Simulation summary

We ran HSE06 on HfZr$_{2}$Pd$_{4}$As$_{4}$ (hafnium zirconium palladium arsenide) [Pm] (+2.25% uniaxial strain along [001]) (remark: doubtful: the average over energy may be far from the value at the Fermi level itself, and can even change the other way) and found that its N(E) within ~0.4 eV of E$_{F}$ is 0.118 states/eV per atom.